First-principles data

Pb3ZrTi2O9 (Cmm2, No. 35), [010]–[100] shear strain: +4.5%; r²SCAN+rVV10 (remark: doubtful); direction-averaged hole mass mh (harmonic mean): 0.572 m₀